Q: What does r2SCAN give for the (100) surface of TiSiO4 (P-421m) (6.6 Å film)?
A: The EA is 5.46 eV.